PBE0 gives In₃AlN₄ [P-43m] (remark: doubtful: it includes the strain energy of another functional's geometry) a mixing enthalpy with respect to F-43m AlN and F-43m InN of 39.00 meV atom⁻¹.
SCAN+rVV10 predicts that Al3InN4 [P-43m] has a mixing enthalpy with respect to F-43m AlN and F-43m InN of 59.10 meV atom⁻¹.
RPA@r2SCAN predicts that AlInN2 [P-4m2] has a mixing enthalpy with respect to F-43m AlN and F-43m InN of 59.75 meV atom⁻¹.